InAl3Sb3As (P3m1) was studied in BEEF-vdW (remark: without LO-TO splitting), where its highest-frequency Γ mode without LO–TO splitting equals 334 cm^-1. Bi1 Li3 Mg2 O6 (C2/m) was studied in DFT-PBEsol, where its calculated bandgap energy equals 2.2 eV. Within DFT-PBEsol, Mn3PtC (P-4m2) (on the lattice of Mn3PtN) is found to have a net magnetic moment μ of 0.0 μB per atom. As1 Ba2 Cs2 Sb1 (P4mm) was studied in PET-OMAD-S (machine-learned potential), where its lowest optical phonon frequency at Γ (imaginary shown as negative) equals 13.10 cm^-1. As1 Ba4 Bi1 O8 (Cmmm) (uniaxially strained by -0.75% along [100]) was studied in HISS+SOC, where its calculated direct gap Eg,dir equals 3.635 eV, its energy difference ΔE with respect to the unstrained lattice equals 0.402 meV per atom and its uniaxial stress (tension positive) equals -1.056 GPa. Within LAK, Cu2 Ge1 Mg4 Sn1 (P-6m2) (remark: doubtful: it includes the strain energy of another functional's geometry) is found to have a ΔHf of 0.1 eV atom⁻¹. Mg3VRh4 (P4/mmm) was studied in r²SCAN+rVV10, where its ΔHf equals -0.5 eV atom⁻¹. O4 Se3 Y4 (Amm2) was studied in r²SCAN+D3(BJ)-ATM, where its mean atomic volume equals 18 Å^3/atom. Cl6 In1 Tl2 Y1 (R3) was studied in PET-OMat-S (machine-learned potential), where its single-crystal elastic constant C44 equals 6.53 GPa, its VRH Poisson's ratio equals 0.359, its isotropic aggregate VP equals 2.347 km s⁻¹, its S-wave velocity of the polycrystalline material equals 1.102 km s⁻¹ and its Debye temperature (elastic) equals 112.6 K. Cd2 Pb2 S1 Se3 (P3m1) was studied in DFT-PBEsol, where its calculated direct gap Eg,dir equals 1.466 eV. K1 Na1 P2 Zn2 (P4mm) was studied in DFT (r2SCAN), where its ΔHf equals -0.5 eV atom⁻¹. Within PET-OMat-S (machine-learned potential), Ca4 Pd1 Zn1 (P4/mmm) is found to have a Hill shear modulus of 15.13 GPa, a Hill Young's modulus EH of 38.09 GPa, a single-crystal elastic constant C11 of 55.83 GPa, a single-crystal elastic constant C12 of 14.18 GPa, a single-crystal elastic constant C13 of 16.93 GPa and a single-crystal elastic constant C33 of 34.32 GPa. Within r²SCAN+D3(BJ)-ATM, Nb1 O4 Sb1 (P21/c) (remark: doubtful: it includes the strain energy of another functional's geometry) is found to have a ΔHf of -2.3 eV atom⁻¹. Within DFT (LDA), Ga1 In4 Sb5 (Imm2) (+2.4% biaxial strain parallel to (001)) is found to have an energy difference ΔE with respect to the unstrained lattice of 7.273 meV per atom and an average in-plane stress (σxx + σyy)/2 (tensile > 0) of 1.481 GPa. Within DFT-PBEsol, Mo1 Nb1 Ta2 (Fm-3m) (same cell size and shape as NbW2Mo) is found to have a bulk resistivity at room temperature of 8 micro-ohm cm. Within MACE-MPA-0 (machine-learned potential), Cd1 S2 Zn1 (P3m1) (+1% biaxial strain parallel to (0001)) is found to have an energy difference ΔE with respect to the unstrained lattice of 1.490 meV per atom and an average in-plane stress (σxx + σyy)/2 (tensile > 0) of 1.018 GPa.